Within r2SCAN meta-GGA, monoclinic B₂O₃ (C2/c) is found to have a total magnetic moment per atom of 0.00 μB/atom.
The (001) surface plane of triclinic Cs₂RuIr₃SiAs₃ (P1) (slab: large) was studied in BEEF-vdW, on RPBE's structures, where its adsorption energy ΔE_ads of CO calculated with the BEEF-vdW functional equals -0.46 eV.
tetragonal KCu₂PS₄ (I-42m) was studied in the study of doping limits (r2SCAN, against HSE06's band edges), where its n-type doping limit below the CBM equals 1.75 eV.
CdIn3SbTe4 (Pa-3) was studied in r2SCAN+rVV10, where its bulk modulus K equals 26 GPa.